Calculated properties

harmonic transition-state theory on r2SCAN+rVV10//rev-vdW-DF2 gives the surface reaction CHCCHCCH* + O* ⟶ CHCCHCC* + OH* on the Ir(100) slab (remark: the same calculation in rev-vdW-DF2 missed its lab check on barriers) a 200 °C forward rate constant per site at unit coverages, log10(k/s⁻¹) of 4.2, a 300 °C forward rate constant per site at unit coverages, log10(k/s⁻¹) of 5.7, a 400 °C forward rate constant per site at unit coverages, log10(k/s⁻¹) of 6.8 and a log10 of the reverse rate constant in s⁻¹ at 300 °C, per site at unit coverages of 6.9.
harmonic transition-state theory on RPBE//rev-vdW-DF2 gives CHNH(ads) → CH(ads) + NH(ads) on HfSi(210) (Si termination, cell axes b < c < a) a log10 of the forward rate constant in s⁻¹ at 200 °C of 2.5, a log10 of the forward rate constant in s⁻¹ at 300 °C of 4.4, a log10 of the forward rate constant in s⁻¹ at 400 °C of 5.8 and a log10 of the reverse rate constant in s⁻¹ at 300 °C, per site at unit coverages of -4.7.
harmonic transition-state theory on optB88-vdW//rev-vdW-DF2 predicts that the reaction Ru(Me-amd)2(CO)2* → Ru(CH3NC(CH3)NCH2)(Me-amd)(CO)2* + H* on Ru(0001) precovered with 5.0 H per nm² (1.59 nm² cell, Me-amd: N,N'-dimethylacetamidinate) (remark: the same calculation in rev-vdW-DF2 missed its lab check on clean surfaces' barriers; the search may have missed a lower arrangement of the layer; may be too fast, as any rise to the separated fragments isn't counted) has a log10 of the forward rate constant in s⁻¹ at 200 °C of 8.9, a log10 of the forward rate constant in s⁻¹ at 300 °C of 9.6 and a log10 of the forward rate constant in s⁻¹ at 400 °C of 10.2.
harmonic transition-state theory on r2SCAN+rVV10//rev-vdW-DF2 gives the step from cyclo[CCCH2CHCCHCH2CH]* and O* (initial state) to cyclo[CCCHCH2CHCCHCH]* and OH* (final state) on the Pt(111) facet (remark: the same calculation in rev-vdW-DF2 missed its lab check on barriers) a 200 °C forward rate constant per site at unit coverages, log10(k/s⁻¹) of -2.7, a 300 °C forward rate constant per site at unit coverages, log10(k/s⁻¹) of 0.1, a 400 °C forward rate constant per site at unit coverages, log10(k/s⁻¹) of 2.1 and a log10 of the reverse rate constant in s⁻¹ at 300 °C, per site at unit coverages of 0.7.
harmonic transition-state theory on rev-vdW-DF2 gives NiCl2(ads) → NiCl(ads) + Cl(ads) over Cl-precovered (6.9 per nm²) Ni/Si-terminated NiSi(111) (slab area 1.16 × 10⁻¹⁴ cm² per cell) (remark: this method missed its lab check on clean surfaces' barriers; the layer rearranges into a higher form than its reference, and a lower one may exist; the saddle has no imaginary mode on a rigid slab) a log10 of the forward rate constant in s⁻¹ at 200 °C of 6.7, a log10 of the forward rate constant in s⁻¹ at 300 °C of 7.7, a log10 of the forward rate constant in s⁻¹ at 400 °C of 8.4 and a log10 of the reverse rate constant in s⁻¹ at 300 °C, per site at unit coverages of 2.9.
harmonic transition-state theory on optB88-vdW//rev-vdW-DF2 predicts that CH3CH2OH(ads) → CH2CH2OH(ads) + H(ads) on Mo(110) at an I precoverage of 5.3 nm⁻² (slab area 1.12 × 10⁻¹⁴ cm² per cell) (remark: the same calculation in rev-vdW-DF2 missed its lab check on clean surfaces' barriers; the layer rearranges into a higher form than its reference, and a lower one may exist; the barrier may be too high, as the path starts above the reactants' lowest state) has a log10 of the forward rate constant in s⁻¹ at 200 °C of -0.3, a log10 of the forward rate constant in s⁻¹ at 300 °C of 1.7 and a log10 of the forward rate constant in s⁻¹ at 400 °C of 3.1.
harmonic transition-state theory on rev-vdW-DF2 gives the surface reaction WF6* + Zn* ⟶ WF5* + ZnF* on the W(110) slab (remark: this method missed its lab check on barriers; an adsorbed state has a lower form, perhaps behind a barrier; only an estimate, as no saddle converged; further bonds break past the saddle) a 200 °C forward rate constant per site at unit coverages, log10(k/s⁻¹) of 10.7, a 300 °C forward rate constant per site at unit coverages, log10(k/s⁻¹) of 10.9 and a 400 °C forward rate constant per site at unit coverages, log10(k/s⁻¹) of 11.0.
harmonic transition-state theory on optB88-vdW//rev-vdW-DF2 gives Al(iPr-amd)(C2H5)* → Al(C2H5)* + iPr-amd* on the Al-terminated Ni2Al3(10-11) surface (iPr-amd: N,N'-diisopropylacetamidinate) (remark: the same calculation in rev-vdW-DF2 missed its lab check on barriers) a log10 of the forward rate constant in s⁻¹ at 200 °C of 2.7, a log10 of the forward rate constant in s⁻¹ at 300 °C of 4.8, a log10 of the forward rate constant in s⁻¹ at 400 °C of 6.3 and a log10 of the reverse rate constant in s⁻¹ at 300 °C, per site at unit coverages of 2.4.
harmonic transition-state theory on rev-vdW-DF2 gives adsorbed CHCHCHCHCCHCH → adsorbed CHCHCCHCCHCH + adsorbed H on η2-CuAl(001) with Al/Cu termination, lattice axes labelled so that b < c < a (remark: this method missed its lab check on barriers) a log10 of the forward rate constant in s⁻¹ at 200 °C of 3.9, a log10 of the forward rate constant in s⁻¹ at 300 °C of 5.6, a log10 of the forward rate constant in s⁻¹ at 400 °C of 6.8 and a log10 of the reverse rate constant in s⁻¹ at 300 °C, per site at unit coverages of 3.7.
harmonic transition-state theory on RPBE//rev-vdW-DF2 gives the NH3* → NH2* + H* step on a θ-CuAl2(101) slab with mixed Al/Cu termination a log10 of the forward rate constant in s⁻¹ at 200 °C of 3.8, a log10 of the forward rate constant in s⁻¹ at 300 °C of 5.3, a log10 of the forward rate constant in s⁻¹ at 400 °C of 6.5, a log10 of the reverse rate constant in s⁻¹ at 300 °C, per site at unit coverages of 2.8 and a base-10 logarithm of the reactive sticking coefficient at 300 °C of -6.5.
harmonic transition-state theory on optB88-vdW//rev-vdW-DF2 predicts that the surface reaction CHCCHO* + O* ⟶ CHCCO* + OH* on the Rh(100) slab (remark: the same calculation in rev-vdW-DF2 missed its lab check on barriers) has a 200 °C forward rate constant per site at unit coverages, log10(k/s⁻¹) of 2.3, a 300 °C forward rate constant per site at unit coverages, log10(k/s⁻¹) of 4.3, a 400 °C forward rate constant per site at unit coverages, log10(k/s⁻¹) of 5.7 and a log10 of the reverse rate constant in s⁻¹ at 300 °C, per site at unit coverages of 3.0.
harmonic transition-state theory on rev-vdW-DF2 gives the reaction AlI3* → AlI2* + I* on Al/Ir-terminated IrAl(110) precovered with 3.9 Al per nm² (1.02 nm² cell) (remark: this method missed its lab check on clean surfaces' barriers; it may split as it lands; may be too fast, as any rise to the separated fragments isn't counted) a log10 of the forward rate constant in s⁻¹ at 200 °C of 11.8, a log10 of the forward rate constant in s⁻¹ at 300 °C of 11.9 and a log10 of the forward rate constant in s⁻¹ at 400 °C of 11.9.
harmonic transition-state theory on r2SCAN+rVV10//rev-vdW-DF2 predicts that WCl5(a) → WCl4(a) + Cl(a) on Si-terminated t-WSi2(112) predosed to a coverage of 7.2 H atoms/nm² (slab area 1.24 × 10⁻¹⁴ cm² per cell) (remark: the same calculation in rev-vdW-DF2 missed its lab check on clean surfaces' barriers; the layer rearranges into a higher form than its reference, and a lower one may exist; the surface itself rearranges; may be too fast, as any rise to the separated fragments isn't counted) has a log10 of the forward rate constant in s⁻¹ at 200 °C of 4.3, a log10 of the forward rate constant in s⁻¹ at 300 °C of 5.7 and a log10 of the forward rate constant in s⁻¹ at 400 °C of 6.6.
harmonic transition-state theory on RPBE//rev-vdW-DF2 predicts that the reaction Ni(CH2CHCH2)(CH2CHCH)* → Ni(CH2CHCH2)* + CH2CHCH* on Al-terminated NiAl(100) has a log10 of the forward rate constant in s⁻¹ at 200 °C of 7.3, a log10 of the forward rate constant in s⁻¹ at 300 °C of 8.4, a log10 of the forward rate constant in s⁻¹ at 400 °C of 9.2 and a log10 of the reverse rate constant in s⁻¹ at 300 °C, per site at unit coverages of 4.1.
harmonic transition-state theory on RPBE//rev-vdW-DF2 predicts that the surface reaction CH3CH2C_ads → CH3CHC_ads + H_ads on Ti5Si3(0001), Si/Ti termination (remark: the program warned about an electronic state; the barrier may be too low, as DFT didn't follow the whole path) has a log10 of the forward rate constant in s⁻¹ at 200 °C of 5.2, a log10 of the forward rate constant in s⁻¹ at 300 °C of 6.6, a log10 of the forward rate constant in s⁻¹ at 400 °C of 7.6 and a log10 of the reverse rate constant in s⁻¹ at 300 °C, per site at unit coverages of 1.0.
harmonic transition-state theory on r2SCAN+rVV10//rev-vdW-DF2 gives the surface reaction cyclo[CH(CH3)CH2N(CH3)2SiHO](ads) → cyclo[CH(CH3)CH2N(CH3)2SiO](ads) + H(ads) on Ni(111) (remark: the same calculation in rev-vdW-DF2 missed its lab check on barriers) a log10 of the forward rate constant in s⁻¹ at 200 °C of 13.0, a log10 of the forward rate constant in s⁻¹ at 300 °C of 13.0, a log10 of the forward rate constant in s⁻¹ at 400 °C of 13.0 and a log10 of the reverse rate constant in s⁻¹ at 300 °C, per site at unit coverages of 10.8.
harmonic transition-state theory on rev-vdW-DF2 gives CH2CHCH(ads) → CHCHCH(ads) + H(ads) on C54-TiSi2(131) (Si/Ti termination, a < b < c) (remark: this method missed its lab check on barriers) a log10 of the forward rate constant in s⁻¹ at 200 °C of 6.5, a log10 of the forward rate constant in s⁻¹ at 300 °C of 7.5, a log10 of the forward rate constant in s⁻¹ at 400 °C of 8.3 and a log10 of the reverse rate constant in s⁻¹ at 300 °C, per site at unit coverages of 8.0.
harmonic transition-state theory on rev-vdW-DF2 predicts that the Si3H8* → SiH3SiHSiH3* + H* elementary reaction on Si-terminated PtSi ((011) facet, axes b < a < c) with an F precoverage of 5.1 per nm² (slab area 1.58 × 10⁻¹⁴ cm² per cell) (remark: this method missed its lab check on clean surfaces' barriers; it may split as it lands) has a log10 of the forward rate constant in s⁻¹ at 200 °C of 8.7, a log10 of the forward rate constant in s⁻¹ at 300 °C of 9.4 and a log10 of the forward rate constant in s⁻¹ at 400 °C of 9.8.
harmonic transition-state theory on RPBE//rev-vdW-DF2 gives CH3CH(CH)NCHCNC(CH3)CH3* dissociation into CH3C(CH3)NCCHN* and CH3CHCH* on the Co/Si-terminated CoSi2(110) surface a log10 of the forward rate constant in s⁻¹ at 200 °C of 6.5, a log10 of the forward rate constant in s⁻¹ at 300 °C of 7.7, a log10 of the forward rate constant in s⁻¹ at 400 °C of 8.6 and a log10 of the reverse rate constant in s⁻¹ at 300 °C, per site at unit coverages of 1.5.
harmonic transition-state theory on rev-vdW-DF2 predicts that the reaction Hf(MeCp)* → Hf* + (MeCp)* on Hf/N-terminated HfN(100) (remark: this method missed its lab check on barriers; DFT didn't follow the whole path) has a log10 of the forward rate constant in s⁻¹ at 200 °C of -0.5, a log10 of the forward rate constant in s⁻¹ at 300 °C of 1.7, a log10 of the forward rate constant in s⁻¹ at 400 °C of 3.3 and a log10 of the reverse rate constant in s⁻¹ at 300 °C, per site at unit coverages of 11.3.
harmonic transition-state theory on rev-vdW-DF2 gives the reaction Rh(CH2CHCH2)(CO)2* → Rh(CH2CCH2)(CO)2* + H* on Si-terminated MnP-type RhSi(011) (axes b < a < c) precovered with 3.8 N(CH3)2 per nm² (1.58 nm² cell) (remark: this method missed its lab check on clean surfaces' barriers; the barrier may be too low, as DFT didn't follow the whole path; may be too fast, as any rise to the separated fragments isn't counted) a log10 of the forward rate constant in s⁻¹ at 200 °C of -3.3, a log10 of the forward rate constant in s⁻¹ at 300 °C of -0.3, a log10 of the forward rate constant in s⁻¹ at 400 °C of 1.8 and a log10 of the probability of reaction per impinging gas molecule at 300 °C, provided the layer does not block it of -2.8.
harmonic transition-state theory on rev-vdW-DF2 gives the reaction ScBr3* + Si* → ScBr2* + SiBr* on Sc/Si-terminated ScSi(010) (axes c < a < b) (remark: this method missed its lab check on barriers) a 200 °C forward rate constant per site at unit coverages, log10(k/s⁻¹) of -5.4, a 300 °C forward rate constant per site at unit coverages, log10(k/s⁻¹) of -2.2 and a 400 °C forward rate constant per site at unit coverages, log10(k/s⁻¹) of 0.0.
harmonic transition-state theory on rev-vdW-DF2 gives the reaction MoH2Cp2* → MoH2(cyclo[CCHCHCHCH])(Cp)* + H* on Mo/Si-terminated tetragonal MoSi2(110) (remark: this method missed its lab check on barriers) a log10 of the forward rate constant in s⁻¹ at 200 °C of 9.7, a log10 of the forward rate constant in s⁻¹ at 300 °C of 10.2, a log10 of the forward rate constant in s⁻¹ at 400 °C of 10.6 and a base-10 logarithm of the reactive sticking coefficient at 300 °C of 0.0.
harmonic transition-state theory on rev-vdW-DF2 predicts that the reaction Ni(CH2CHCH2)(Cp)* → Ni(cyclo[CCHCHCHCH])(CH2CHCH2)* + H* on Si-terminated NiSi2(111) precovered with 5.2 CH3 per nm² (slab area 1.15 × 10⁻¹⁴ cm² per cell) (remark: this method missed its lab check on clean surfaces' barriers; only an estimate, as no saddle converged; may be too fast, as any rise to the separated fragments isn't counted) has a log10 of the forward rate constant in s⁻¹ at 200 °C of 6.1, a log10 of the forward rate constant in s⁻¹ at 300 °C of 7.4, a log10 of the forward rate constant in s⁻¹ at 400 °C of 8.4 and a log10 of the probability of reaction per impinging gas molecule at 300 °C, provided the layer does not block it of -5.9.
harmonic transition-state theory on RPBE//rev-vdW-DF2 predicts that the surface reaction AlH2(CH3)_ads → AlH(CH3)_ads + H_ads on RuAl(110), Al/Ru termination (remark: a bond is so stretched that an adsorbate may be little more than its pieces) has a log10 of the forward rate constant in s⁻¹ at 200 °C of 12.1, a log10 of the forward rate constant in s⁻¹ at 300 °C of 12.2 and a log10 of the forward rate constant in s⁻¹ at 400 °C of 12.3.
harmonic transition-state theory on r2SCAN+rVV10//rev-vdW-DF2 gives the reaction SiH3N(CH3)2* → N(CH3)2* + SiH3* on Ru/Si-terminated CsCl-type RuSi(110) precovered with 12.3 F per nm² (slab area 0.97 × 10⁻¹⁴ cm² per cell) (remark: the same calculation in rev-vdW-DF2 missed its lab check on clean surfaces' barriers; the surface itself rearranges; the layer rearranges into a lower form than its reference; an adsorbed state may be short-lived; it may split as it lands; the layer has a lower arrangement that the search missed; counts from the reactant's rearranged layer; the top may be too high, as its layer is in a higher form than the reactant's; may include a further rebuilding of the surface; only an estimate, as no saddle converged; may be too fast, as any rise to the separated fragments isn't counted) a log10 of the forward rate constant in s⁻¹ at 200 °C of -57.3, a log10 of the forward rate constant in s⁻¹ at 300 °C of -45.3 and a log10 of the forward rate constant in s⁻¹ at 400 °C of -36.8.
harmonic transition-state theory on r2SCAN+rVV10//rev-vdW-DF2 gives the reaction AlCl* + H* → Al* + HCl* on Al-terminated D023-ZrAl3(110) (remark: the same calculation in rev-vdW-DF2 missed its lab check on barriers; only an estimate, as no saddle converged) a 200 °C forward rate constant per site at unit coverages, log10(k/s⁻¹) of -8.2, a 300 °C forward rate constant per site at unit coverages, log10(k/s⁻¹) of -4.3, a 400 °C forward rate constant per site at unit coverages, log10(k/s⁻¹) of -1.6 and a log10 of the reverse rate constant in s⁻¹ at 300 °C, per site at unit coverages of 9.3.
harmonic transition-state theory on r2SCAN+rVV10//rev-vdW-DF2 gives the elementary step SiI2OH* + * → SiIOH* + I* on Mo5Si3(110) with Si termination (remark: the same calculation in rev-vdW-DF2 missed its lab check on barriers) a log10 of the forward rate constant in s⁻¹ at 200 °C of 9.0, a log10 of the forward rate constant in s⁻¹ at 300 °C of 9.6, a log10 of the forward rate constant in s⁻¹ at 400 °C of 10.0 and a log10 of the reverse rate constant in s⁻¹ at 300 °C, per site at unit coverages of 1.1.
harmonic transition-state theory on r2SCAN+rVV10//rev-vdW-DF2 gives the elementary step Al(C2H5)3* → Al(C2H5)2* + C2H5* over the Al termination of Al3Ta(110) in the presence of preadsorbed chlorine (7.2 atoms/nm²) (slab area 1.4 × 10⁻¹⁴ cm² per cell) (remark: the same calculation in rev-vdW-DF2 missed its lab check on clean surfaces' barriers; the surface itself rearranges; the layer rearranges into a lower form than its reference; the barrier may be far too high, as the path may not begin at the reactant's lowest pose; counts from the reactant's rearranged layer; the top may be too high, as its layer is in a higher form than the reactant's; may include a further rebuilding of the surface; may be too fast, as any rise to the separated fragments isn't counted) a log10 of the forward rate constant in s⁻¹ at 200 °C of 3.1, a log10 of the forward rate constant in s⁻¹ at 300 °C of 4.6 and a log10 of the forward rate constant in s⁻¹ at 400 °C of 5.6.
harmonic transition-state theory on r2SCAN+rVV10//rev-vdW-DF2 gives the fragmentation of surface-bound Al(CH3)2Cl into surface-bound Al(CH3)Cl and CH3 on RhAl(110) with Al/Rh termination and a pre-existing Rh adlayer of 15.8 atoms nm⁻² (slab area 1.01 × 10⁻¹⁴ cm² per cell) (remark: the same calculation in rev-vdW-DF2 missed its lab check on clean surfaces' barriers; an adsorbed state may be short-lived; it may split as it lands; no saddle, as the path falls straight to the products; may be too fast, as any rise to the separated fragments isn't counted) a log10 of the forward rate constant in s⁻¹ at 200 °C of 12.7, a log10 of the forward rate constant in s⁻¹ at 300 °C of 12.6 and a log10 of the forward rate constant in s⁻¹ at 400 °C of 12.5.